1. NiPb3P4 in I-42m, +2% biaxial strain in the (100) plane, other dimensions held: LDA computed band gap E$_g$ 0.00 eV
2. PbZn4S5 in I-4m2: GGA-PBEsol computed band gap E$_g$ 1.22 eV